Simulation summary

CrTa₃ (P4/mmm) by BLYP → electronic density of states near the Fermi level (within about 0.2 eV) 1.395 states/eV per atom, avg. Fermi velocity v_F 4.358 10⁵ m/s
Cu₄GaLu (Cmmm) by HSE06 → electronic density of states near the Fermi level (within about 0.2 eV) 0.380 states/eV per atom
MnNb₂Ti (Immm) by r²SCAN+rVV10 → electronic density of states near the Fermi level (within about 0.2 eV) 0.810 states/eV per atom, avg. Fermi velocity v_F 3.796 10⁵ m/s
AlBaCu₂ (R-3m) by MS2 → electronic density of states near the Fermi level (within about 0.2 eV) 0.536 states/eV per atom, avg. Fermi velocity v_F 5.581 10⁵ m/s
Cu₄PtTa (F-43m) by r²SCAN → electronic density of states near the Fermi level (within about 0.2 eV) 0.514 states/eV per atom
BaGa₂Ni₂ (I4/mmm) by PBEsol → electronic density of states near the Fermi level (within about 0.2 eV) 0.659 states/eV per atom, direction-averaged Drude plasma frequency 5.141 eV, ħω_p,ab 5.724 eV, Drude ħω_p (c-axis component) 3.709 eV, ⟨ρλ⟩ (orientational average) 10.22 10⁻¹⁶ Ω m², in-plane ρ_0 × λ (⊥ c) 8.295 10⁻¹⁶ Ω m²
C₂N₂TaTi₃ (P-6m2) by PBEsol → electronic density of states near the Fermi level (within about 0.2 eV) 0.377 states/eV per atom, Voigt–Reuss–Hill shear modulus 156.5 GPa, VRH Young's modulus 397.8 GPa, c11 555.4 GPa, c12 163.6 GPa, c13 138.9 GPa
B2 AlRu (Pm-3m), -1% biaxial strain in the (110) plane by rSCAN → electronic density of states near the Fermi level (within about 0.2 eV) 0.749 states/eV per atom, avg. Fermi velocity v_F 5.839 10⁵ m/s
Al₂FeIr₂PtTi₂ (P-4m2) by LAK → electronic density of states near the Fermi level (within about 0.2 eV) 0.299 states/eV per atom, spin polarisation in the vicinity of the Fermi level 39.68 %, largest atomic spin magnetic moment 1.832 μB
Ag₂LaY₃ (P4/mmm) by rSCAN → electronic density of states near the Fermi level (within about 0.2 eV) 1.052 states/eV per atom
AlW (P6₃/mmc), on the lattice of TaAl by PBEsol → electronic density of states near the Fermi level (within about 0.2 eV) 0.639 states/eV per atom, avg. Fermi velocity v_F 5.848 10⁵ m/s, direction-averaged Drude plasma frequency 6.346 eV, ħω_p,ab 5.965 eV, Drude ħω_p (c-axis component) 7.048 eV, ⟨ρλ⟩ (orientational average) 7.937 10⁻¹⁶ Ω m²
TaB (Cmcm), +0.75% uniaxial strain along [001] by LDA → electronic density of states near the Fermi level (within about 0.2 eV) 0.212 states/eV per atom, avg. Fermi velocity v_F 6.470 10⁵ m/s
MoNb₅ (Cmmm), -2.4% uniaxial strain along [010] by HSE06 (remark: doubtful: differences from other cells or methods may come from unequal k-meshes, smearings or other settings) → electronic density of states near the Fermi level (within about 0.2 eV) 0.955 states/eV per atom, strain energy per atom 3.432 meV per atom, axial stress under uniaxial loading (tensile positive) -1.731 GPa
Sc3PtO (Pm-3m) by HISS → electronic density of states near the Fermi level (within about 0.2 eV) 0.830 states/eV per atom
α-Ti (P6₃/mmc), +4.5% shear strain between [11-20] and [1-100] by r²SCAN → electronic density of states near the Fermi level (within about 0.2 eV) 1.006 states/eV per atom, avg. Fermi velocity v_F 2.997 10⁵ m/s, strain energy per atom 6.024 meV per atom, stress in shear 2.257 GPa
rocksalt CNb, +2.25% uniaxial strain along [111], other dimensions held by BEEF-vdW → electronic density of states near the Fermi level (within about 0.2 eV) 0.387 states/eV per atom, avg. Fermi velocity v_F 7.668 10⁵ m/s, strain energy per atom 8.536 meV per atom, axial stress under uniaxial loading (tensile positive) 11.03 GPa